Calculated properties

With r²SCAN, we obtain for Ga migration by the vacancy mechanism in PtAl2 in Fm-3m (on Al's site, paired with a vacancy of Al) (remark: not checked against measurements; activation energies built on it missed their lab check) a migration barrier in all three dimensions of 1.05 eV and a highest transition-state energy among the impurity hops, referenced to the ground-state impurity–vacancy complex of 0.94 eV. With optB86b-vdW on r2SCAN geometries, we obtain for interstitial Cr diffusion in titanium disilicide in Fddd (axes a < b < c) (remark: not checked against measurements; a lower path may be missing) a migration energy along [1-10] of 0.55 eV, a migration barrier in all three dimensions of 0.64 eV and a transition-state solution energy of Cr, highest saddle, vs. elemental bulk Cr of 3.21 eV. Calculations on vacancy-mediated Sn diffusion in rhodium silicide in Pnma (on Si's site, paired with a vacancy of Si, axes b < a < c) with RPBE on r2SCAN geometries (remark: not checked against measurements; activation energies built on it missed their lab check) yield a migration energy along [010] of 1.31 eV, an upper limit on the migration energy for diffusion in all three dimensions of 2.46 eV and a highest transition-state energy among the impurity hops, referenced to the ground-state impurity–vacancy complex of 1.30 eV. Calculations on diffusion of the interstitial O along the coincidence interface of Al-terminated θ-CuAl2(001) with two sheets of graphene (matched at 3:20 surface cells, rotated by 15°, graphene strained by 3.5% and -0.4%) with RPBE+D4 (remark: the same calculation in r2SCAN missed its lab check; an idealized interface; its electronic state is unsure; its dispersion energy is unsure) yield a migration barrier along [010] of 1.64 eV, a migration barrier along [-100] of 1.64 eV, a migration barrier along the easiest direction, referenced to bulk of 0.33 eV and a migration barrier in the easiest direction minus the bulk's, plus the segregation energy of -0.31 eV. Calculations on Pd migration by the vacancy mechanism in RuTi in Pm-3m (on Ti's site, paired with a vacancy of Ti) with RPBE on r2SCAN geometries (remark: not checked against measurements; an upper bound; activation energies built on it missed their lab check) yield a migration barrier in all three dimensions of 2.38 eV and a highest transition-state energy among the impurity hops, referenced to the ground-state impurity–vacancy complex of 2.31 eV. With RPBE on r2SCAN geometries, we obtain for Re migration by the vacancy mechanism in RuSi in Pm-3m (on Si's site, paired with a vacancy of Si) (remark: not checked against measurements; activation energies built on it missed their lab check) a migration barrier in all three dimensions of 1.94 eV and a highest transition-state energy among the impurity hops, referenced to the ground-state impurity–vacancy complex of 1.94 eV. With r²SCAN, we obtain for diffusion of the pair of substitutional Si and a vacancy on Al sites along the Σ5 (310)[001] symmetric tilt grain boundary in CsCl-type RhAl (remark: not checked against measurements) a migration barrier along [001] of 1.35 eV, a migration barrier along [1-30] of 3.54 eV, a migration barrier along the easiest direction, referenced to bulk of -1.00 eV and a migration barrier in the easiest direction minus the bulk's, plus the segregation energy of -1.67 eV. With GGA-PBEsol, we obtain for diffusion of the Al self-interstitial along the coincidence interface of NiAl(110) with O-terminated α-quartz SiO2(0001) (matched at 15:8 surface cells, rotated by 30°, SiO2 strained by 2.9% and 0.8%) (remark: the same calculation in r2SCAN missed its lab check; an idealized interface) a migration barrier along [001] of 1.49 eV and a migration barrier along [1-10] of 1.88 eV. Calculations on Mg migration by the vacancy mechanism in NbC in Fm-3m (on Nb's site, paired with a vacancy of Nb) with RPBE on r2SCAN geometries (remark: not checked against measurements; the ideal crystal is unstable in this method; activation energies built on it missed their lab check) yield a migration barrier in all three dimensions of 4.83 eV and a highest transition-state energy among the impurity hops, referenced to the ground-state impurity–vacancy complex of 2.63 eV. Calculations on interstitial Mg diffusion in tungsten mononitride in Pm-3m with RPBE on r2SCAN geometries (remark: not checked against measurements; a structure wasn't relaxed in its final electronic state) yield a migration barrier in all three dimensions of 7.20 eV and a transition-state solution energy of Mg, highest saddle, vs. elemental bulk Mg of 6.40 eV. Calculations on interstitial Fe diffusion in niobium disilicide in P6222 with r²SCAN (remark: not checked against measurements) yield a migration energy along [001] of 2.13 eV, a migration barrier in all three dimensions of 2.26 eV and a transition-state solution energy of Fe, highest saddle, vs. elemental bulk Fe of 3.94 eV. Calculations on K migration by the vacancy mechanism in Ta in Im-3m (on Ta's site, paired with a vacancy of Ta) with PBEsol on r2SCAN geometries (remark: not checked against measurements) yield a migration barrier in all three dimensions of 1.46 eV and a highest transition-state energy among the impurity hops, referenced to the ground-state impurity–vacancy complex of 1.46 eV. With r²SCAN, we obtain for vacancy-mediated Os diffusion in diniobium nitride in P-31m (on Nb's site, paired with a vacancy of Nb) (remark: not checked against measurements; activation energies built on it missed their lab check) a migration barrier within the (001) plane of 3.06 eV, an upper limit on the migration energy for diffusion in all three dimensions of 3.66 eV and a highest transition-state energy among the impurity hops, referenced to the ground-state impurity–vacancy complex of 2.48 eV. Calculations on interstitial Fe diffusion in zirconium in P63/mmc with r²SCAN (remark: not checked against measurements; activation energies built on it missed their lab check) yield a migration energy along [001] of 0.27 eV and a migration barrier in all three dimensions of 0.36 eV. With HSE06 on r2SCAN geometries, we obtain for interstitial Mo diffusion in zirconium monocarbide in Fm-3m (remark: not checked against measurements; a hybrid on so coarse a k-mesh is unreliable in a metal) a migration barrier in all three dimensions of 1.35 eV. Calculations on Pd migration by the vacancy mechanism in MoC in P-6m2 (on C's site, paired with a vacancy of C) with optB86b-vdW on r2SCAN geometries (remark: not checked against measurements; an upper bound; activation energies built on it missed their lab check) yield a migration barrier within the (001) plane of 2.83 eV, an upper limit on the migration energy for diffusion in all three dimensions of 4.44 eV and a highest transition-state energy among the impurity hops, referenced to the ground-state impurity–vacancy complex of 1.43 eV. Calculations on interstitial In diffusion in zinc blende ZnS in F-43m (path: the lowest for long-range travel, charge +1) with HSE (remark: not checked against measurements) yield a migration energy of 0.28 eV. Calculations on interstitial Mg diffusion in B3 aluminum arsenide (path: the lowest for long-range travel, charge +2) with GGA-PBEsol (remark: not checked against measurements) yield a migration energy of 0.97 eV, a migration volume (positive if pressure raises the barrier) of 2.8 Å3, a biaxial strain sensitivity of the activation energy for migration, (001) plane, tension positive of -12 meV/%, a (∂Em/∂ε)_min over orientations, uniaxial stress along [110], tension positive of -23 meV/% and a highest change in migration barrier per unit tensile strain over all orientations, uniaxial stress along [110] of 10 meV/%. Calculations on Mo migration by the interstitial mechanism in HfB2 in P6/mmm with optB86b-vdW on r2SCAN geometries (remark: not checked against measurements; a lower path may be missing) yield a migration barrier within the (001) plane of 1.95 eV, an upper limit on the migration energy for diffusion in all three dimensions of 2.15 eV and an interstitial migration energy Em along a path that never takes a substitutional site of 0.88 eV. With r²SCAN, we obtain for Va_Ti-mediated Ni_Ti diffusion in Ti2CN in I41/amd (an ordered alloy) (remark: not checked against measurements; activation energies built on it missed their lab check) a migration energy along [010] of 3.53 eV, an upper limit on the migration energy for diffusion in all three dimensions of 3.58 eV and a highest transition-state energy among the impurity hops, referenced to the ground-state impurity–vacancy complex of 1.43 eV. With optB86b-vdW on r2SCAN geometries, we obtain for Pt migration by the vacancy mechanism in IrSi in Pnma (on Ir's site, paired with a vacancy of Ir, axes b < a < c) (remark: not checked against measurements; an upper bound; activation energies built on it missed their lab check) a migration energy along [010] of 2.78 eV, an upper limit on the migration energy for diffusion in all three dimensions of 2.90 eV and a highest transition-state energy among the impurity hops, referenced to the ground-state impurity–vacancy complex of 2.62 eV. With GGA-PBEsol, we obtain for Va_Ag-mediated Sn_Ag diffusion in elemental silver in Fm-3m (path: the lowest for long-range travel) a migration energy of 0.76 eV. With HSE06 on r2SCAN geometries, we obtain for interstitial Si diffusion in TiTaN2 in I41/amd (an ordered alloy) (remark: not checked against measurements; sensitive to the numerical settings; a hybrid on so coarse a k-mesh is unreliable in a metal) a migration energy along [100] of 1.71 eV. Calculations on diffusion of the W self-interstitial along the coincidence interface of tetragonal WSi2(110) with Ta-terminated WC-type TaN(0001) (matched at 4:9 surface cells, rotated by 0.2°, TaN strained by 3.1% and 2.3%) with RPBE (remark: the same calculation in r2SCAN missed its lab check; an idealized interface; may depend on the cell's width; the defect's lowest form includes an antisite, and might come apart; a path might leave an antisite behind) yield a migration barrier along [-111] of 2.95 eV, an in-plane diffusion barrier ⊥ [-111] of 2.95 eV, a migration barrier along the easiest direction, referenced to bulk of 1.41 eV and a migration barrier in the easiest direction minus the bulk's, plus the segregation energy of -2.89 eV. With RPBE, we obtain for transport of a substitutional Ag atom with an accompanying vacancy on the Al sublattice along the Σ3 (112)[1-10] symmetric tilt grain boundary of CsCl-prototype IrAl (remark: not checked against measurements; a path might leave an antisite behind) a migration barrier along [11-1] of 3.17 eV, a migration barrier along the easiest direction, referenced to bulk of -0.23 eV and a migration barrier in the easiest direction minus the bulk's, plus the segregation energy of -0.54 eV. Calculations on Hf migration by the vacancy mechanism in Ti in P63/mmc (on Ti's site, paired with a vacancy of Ti) with PBEsol on r2SCAN geometries (remark: not checked against measurements; a structure wasn't relaxed in its final electronic state) yield a migration barrier within the (001) plane of 0.53 eV, an upper limit on the migration energy for diffusion in all three dimensions of 0.53 eV, a highest transition-state energy among the impurity hops, referenced to the ground-state impurity–vacancy complex of 0.31 eV and a binding energy of the solute–vacancy pair (positive values mean binding) of 0.10 eV. With RPBE, we obtain for diffusion of the interstitial C along the coincidence interface of NiAl(110) with Ta-terminated WC-type TaN(0001) (matched at 13:20 surface cells, rotated by 16.1°, TaN strained by 1.5% and -0.6%) (remark: the same calculation in r2SCAN missed its lab check; an idealized interface) a migration barrier along [001] of 1.37 eV, a migration barrier along [1-10] of 1.37 eV, a migration barrier along the easiest direction, referenced to bulk of 0.97 eV and a migration barrier in the easiest direction minus the bulk's, plus the segregation energy of -1.84 eV. Calculations on interstitial Ge diffusion in α-beryllia (path: the lowest for long-range travel within one plane, charge 0) with HSE (remark: not checked against measurements) yield a migration energy of 0.86 eV. Calculations on interstitial Ir diffusion in palladium silicide in P-62m with r²SCAN (remark: not checked against measurements; the whole cell distorts, so it may depend on the cell's size) yield a migration barrier within the (001) plane of 2.38 eV, a migration barrier in all three dimensions of 3.06 eV, a transition-state solution energy of Ir, highest saddle, vs. elemental bulk Ir of 2.83 eV and an interstitial migration energy Em along a path that never takes a substitutional site of 2.96 eV. Calculations on vacancy-mediated Bi diffusion in tungsten carbide in P-6m2 (on C's site, paired with a vacancy of C) with optB86b-vdW on r2SCAN geometries (remark: not checked against measurements; activation energies built on it missed their lab check) yield a migration barrier within the (001) plane of 4.05 eV, an upper limit on the migration energy for diffusion in all three dimensions of 5.31 eV and a highest transition-state energy among the impurity hops, referenced to the ground-state impurity–vacancy complex of 4.05 eV. With PBEsol on r2SCAN geometries, we obtain for vacancy-mediated Ca diffusion in trimolybdenum silicide in Pm-3n (on Mo's site, paired with a vacancy of Mo) (remark: not checked against measurements; activation energies built on it missed their lab check) a migration energy along [010] of 4.18 eV, an upper limit on the migration energy for diffusion in all three dimensions of 4.34 eV and a highest transition-state energy among the impurity hops, referenced to the ground-state impurity–vacancy complex of 4.18 eV. Calculations on Va_N-mediated Fe_N diffusion in TiAlN2 in I41/amd (an ordered alloy) with RPBE on r2SCAN geometries (remark: not checked against measurements; a lower path may be missing; activation energies built on it missed their lab check) yield a migration barrier in all three dimensions of 3.02 eV and a highest transition-state energy among the impurity hops, referenced to the ground-state impurity–vacancy complex of 3.02 eV.